First-principles data

* Co₅IrSc₆ (No. 65), uniaxially strained by +4.5% along [001], zero transverse strain: PBEsol magnetic moment per atom 0.06 μB per atom